{"compound": "monoclinic K₂Co(SeO₃)₂", "space_group": "No. 12", "method": "r2SCAN+U", "average K Bader charge [e]": 0.87, "average Co Bader charge [e]": 1.43, "average Se Bader charge [e]": 1.98, "average O Bader charge [e]": -1.19}